DFT results

Formula, Space group, lab value, Method, Electronic permittivity by r2SCAN
KNbO3, Cc, KNbO3 (Amm2): electronic permittivity = 4.69, r2SCAN, 4.35
CsMgAlF6, Imma, -, r2SCAN, 2.06
BaSiO3, P-1, -, r2SCAN, 2.82
monoclinic CsGeH3, "P21/m, #11", -, r2SCAN, 3.31